- ScAl3O6 in R3: DFT-PBEsol G_Hill 120.0 GPa, isotropic Young's modulus in the Voigt–Reuss–Hill (VRH) scheme 304.3 GPa, stiffness matrix element C11 411.4 GPa, stiffness matrix element C12 171.9 GPa, stiffness matrix element C13 115.8 GPa, stiffness matrix element C33 355.3 GPa